Calculated properties

Lu2Pt8GaSb [R3m, No. 160], at 10 gigapascals
functional: PBEsol
change in volume: -5.093 %